First-principles data

* Bi2Si2O5 [C2, No. 5]: r2SCAN+rVV10 magnetic moment 0.00 μB/atom
* Ca3InN3 [P63/m]: r²SCAN magnetic moment 0.00 μB/atom
* Tl5Hf2F13 (thallium hafnium fluoride) [C2/m, No. 12]: PBE magnetic moment 0.00 μB/atom
* BaGeO2 [C2/c, No. 15]: r²SCAN magnetic moment 0.00 μB/atom
* Sc7Ni6Sb7 (scandium nickel antimonide) [I-4m2, No. 119]: PBE magnetic moment 0.00 μB/atom
* ScBeCF [R-3m]: PBEsol magnetic moment 0.00 μB/atom
* TiS2 [C2/m]: PBE magnetic moment 0.00 μB/atom
* K2Cu3O4 (potassium copper oxide) [C2/m, No. 12]: r²SCAN (remark: the magnetic order is undecided) magnetic moment 0.08 μB/atom
* TaPtB (tantalum platinum boride) [Cmcm, No. 63]: r²SCAN magnetic moment 0.00 μB/atom
* Ce-Co-Ni compound CeCo2Ni3 [Cmmm, No. 65]: r²SCAN magnetic moment 0.53 μB/atom
* K-Pt-Pb compound KPtPb [P213, No. 198]: r²SCAN magnetic moment 0.00 μB/atom
* CeTiGe (cerium titanium germanide) [P4/nmm, No. 129]: PBE magnetic moment 0.23 μB/atom
* RbHgCl3 (rubidium mercury chloride) [P63/mmc, No. 194]: r²SCAN magnetic moment 0.00 μB/atom
* Li-Pd-In compound Li2PdIn [F-43m, No. 216]: r²SCAN magnetic moment 0.00 μB/atom
* RbNaIrO4 (rubidium sodium iridium oxide) [P2/c, No. 13]: r²SCAN magnetic moment 0.00 μB/atom
* AGSe [P-4m2, No. 115]: r2SCAN+rVV10 magnetic moment 0.00 μB/atom
* Cs2Ta3I5Br4 [C2/m]: rev-vdW-DF2 magnetic moment 0.00 μB/atom
* UWB4 (uranium tungsten boride) [Cmmm, No. 65]: PBE magnetic moment 0.16 μB/atom
* Rb2GeTeO6 [R3, No. 146]: r²SCAN magnetic moment 0.00 μB/atom
* KPd3As2 (potassium palladium arsenide) [R-3m, No. 166]: r²SCAN magnetic moment 0.00 μB/atom
* NiMnS2 (nickel manganese sulfide) [Cm, No. 8]: HSE06 magnetic moment 0.00 μB/atom
* LiRh2AsO6 [C2/m, No. 12]: r²SCAN magnetic moment 0.00 μB/atom
* K3OBr [Pm-3m]: r²SCAN magnetic moment 0.00 μB/atom
* CsGeBr2F [Cm, No. 8]: r²SCAN magnetic moment 0.00 μB/atom
* cubic vacancy-ordered double perovskite rubidium hexaiodotellurate: r2SCAN+rVV10 magnetic moment 0.00 μB/atom
* Cs3Cu3Sb2 (cesium copper antimonide) [R-3m, No. 166]: r2SCAN+rVV10 magnetic moment 0.00 μB/atom
* Cs2Au3As2 (cesium gold arsenide) [P-3m1, No. 164]: r2SCAN+rVV10 magnetic moment 0.00 μB/atom
* SrRu6As4 (strontium ruthenium arsenide) [P-6m2, No. 187]: PBE magnetic moment 0.00 μB/atom
* ZrOs3 [Pm-3m]: r²SCAN magnetic moment 0.00 μB/atom
* La2CoOs3B4 [C2]: r²SCAN magnetic moment 0.00 μB/atom
* MgBe(BH4)4 [P-4]: r2SCAN+rVV10 magnetic moment 0.00 μB/atom
* Ce-Ni-Al compound CeNi2Al3 [P6/mmm, No. 191]: r²SCAN magnetic moment 0.00 μB/atom